Simulation summary

compound & space group & system & theory & remark & work function [eV] \\
\hline
Sr2RhGa & R3m & (11-20) surface, 10.7 Å film & MGGAC & - & 2.83 \\
orthorhombic BaSr2FeO5 & Immm & (010) surface plane, 11.7 Å film & DFT-PBEsol & doubtful & 3.54 \\
hexagonal Au2Sn3 & P6_3/mmc & (0001) surface plane, 13.1 Å film & DFT-PBEsol & doubtful & 4.11 \\
tetragonal YNbSn & P4/nmm & (100) surface plane, 10.4 Å film & DFT-r2SCAN & - & 3.75 \\
Ca6Pt5Ag & - & (010) thin film, about 7 Å thick ({110} on the underlying cubic axes), with Mg for the outermost Ca & DFT-PBEsol & doubtful & 4.35 \\
monoclinic PtAuAg2 & C2/m & (010) surface plane, 8.5 Å film & DFT (LDA) & - & 4.96 \\
Hf2ZnC & - & (10-10) thin film, about 8 Å thick (on the ordered crystal's own axes), with Pb for the outermost Zn & DFT-PBEsol & - & 3.97 \\
hexagonal NbIrCo & P6_3/mmc & (10-10) surface plane, 10.9 Å film & DFT (LDA) & - & 3.62 \\
tetragonal Cr2CoB2 & P4/mbm & (101) surface plane, 7.8 Å film & DFT-r2SCAN & - & 4.11 \\
tetragonal MgMo2Si2 & P4/mbm & (100) surface plane, 13.2 Å film & HSEsol & - & 4.26 \\
HfGa2 & Cmmm & (100) surface, 3.9 Å film & DFT-r2SCAN & - & 4.15 \\
YScAgCu & - & (110) thin film, about 10 Å thick, with Lu for the outermost Y & HSE12 & - & 3.55 \\
MoNi2 & - & (001) film, about 8 Å thick ({0001} on the underlying hexagonal axes), with Cu for the outermost Ni & GAM & - & 4.59 \\
hexagonal Hf3Rh2PdAl3 & P-62m & (10-10) surface plane, 18.5 Å film & DFT-r2SCAN & - & 4.08 \\
AgCu2Al2 & P4/mbm & (101) surface, 10.3 Å film & DFT-HSE06 & - & 4.59 \\
Zr5MoRh4 & P4/mmm & (110) surface, 9.3 Å film & vdW-DF2 & - & 3.70 \\
hexagonal Nb4B2SnAs & P-6m2 & (11-20) surface plane, 6.6 Å film & DFT-HSE06 & doubtful & 3.97 \\
La2PdAl6 & P-3m1 & (10-10) surface, 21.0 Å film & HISS & - & 3.06 \\
orthorhombic Mn5Ga6 & Immm & (001) surface plane, 11.8 Å film & DFT-r2SCAN & - & 4.38 \\
orthorhombic NbCo5 & Cmmm & (100) surface plane, 5.3 Å film & DFT-HSE06 & - & 4.10 \\
tetragonal TiV2Cr & P4/mmm & (110) surface plane, 8.3 Å film & DFT-r2SCAN & - & 4.60 \\
La2AlSi & - & (110) film, about 10 Å thick (on the ordered crystal's own axes), with Y for the outermost La & DFT-HSE06 & - & 3.08 \\
rhombohedral NiCuAl3 & R3m & (11-20) surface plane, 6.9 Å film & r²SCAN+rVV10 & - & 4.39 \\
triclinic V3Mo3Al & P-1 & (001) surface plane, 11.4 Å film & DFT-PBEsol & - & 4.41 \\